First-principles data

Q: What does HSE06 give for a selenium atom occupying a phosphorus lattice site in Ba₄P₂S [No. 141] (1/8 substitution) (remark: doubtful: it includes the strain energy of another functional's geometry)?
A: The substitution energy is -1.35 eV.

Q: What does MACE-MPA-0 (machine-learned potential) give for a neutral vacant indium site (next to 3 As and 1 Sb) in In₂Al₅As₄Sb₃ [No. 8] (42-atom cell, chemical potentials of the pure elements)?
A: The formation energy is 0.45 eV.

Task: estimate the AM05 result for the neutral antimony self-interstitial in CdSnAsSb [No. 24] (32-atom supercell).
Answer: calculated gap between filled and empty levels 0.000 eV

Task: estimate the r2SCAN+rVV10 result for a sheet of Mo2S3Te [Pmc21] (2 layers).
Answer: mean distance to the nearest neighbour 2.452 Å, height between the outermost atoms 10.11 Å and mean spacing of the layers 6.622 Å

Task: estimate the LDA result for an arsenic atom occupying a sulfur lattice site in Hg₅S₂Te₃ [No. 119] (1/10 substitution).
Answer: calculated gap between filled and empty levels 0.000 eV

Task: estimate the LDA result for a germanium atom occupying an antimony lattice site (5-fold site) in a sheet of InSb₂S₄F (1/8 substitution) (remark: doubtful).
Answer: calculated widest gap near the Fermi level 0.805 eV

Q: What does HISS give for Ba₄AgZn [No. 123]?
A: The elastic constant C33 is 26.79 GPa, the elastic constant C44 is 7.83 GPa and the Poisson's ratio (Hill average) is 0.232.

Task: estimate the LDA result for a neutral Ti vacancy in SrTi2Nb2O6 [P4/mmm] (44-atom cell, from the pure elements) (remark: doubtful: it includes the strain energy of another functional's geometry).
Answer: formation energy 5.20 eV

Q: What does r2SCAN give for the (001) surface of YNiIn2 [Cmcm] (14.5 Å film)?
A: The mean distance to the nearest neighbour is 2.721 Å, the distance between the film's outermost nuclei is 13.80 Å and the shortest distance between two atoms is 2.616 Å.

Q: What does MACE-MPA-0 (machine-learned potential) give for VCo₄Ga₃ [No. 139]?
A: The volume is 12.0 Å³/atom.

Task: estimate the optPBE-vdW result for ScTiSi [No. 129].
Answer: bulk modulus 102 GPa

Task: estimate the LDA result for VW₂Si₆(001) [No. 21] (19.3 Å slab).
Answer: work function 4.60 eV